Simulation summary

Sr2Sn4TeS5 (space group C2) was studied in SOGGA (remark: doubtful: it includes the strain energy of another functional's geometry), where its formation enthalpy equals -0.90 eV/atom.

Within PET-MAD-S 1.6+D3(BJ) (machine-learned potential), YLuAt6 (space group Amm2) is found to have a formation enthalpy of -1.37 eV/atom.